- Cs2ZnCl4 (Pnma), (001) surface, ending in Cs over 2 Cl: r2SCAN+rVV10 theoretical gap at face 5.17 eV
- Ti2CN (P4/mmm, No. 123), dilute Ag dopant: r2SCAN (remark: it replaces Ti; with a chemical potential of -2.06 eV for the replaced atom) heat of solution from its element 4.96 eV
- PtRu5(10-11) surface (P-62m, No. 189), terminated by a half-occupied layer of Ru, with Ru, Ru and Pt beneath: r2SCAN work function 4.46 eV
- schafarzikite-type MgSb2O4, Pm incorporated on the Sb sublattice (Pm(Sb)), growth conditions giving the lowest defect formation energy: r2SCAN with HSE06 band edges (remark: further charges may be stable) formation energy with Fermi level at valence band top (charge 0) 1.68 eV, formation energy with Fermi level at valence band top (charge -1) 5.28 eV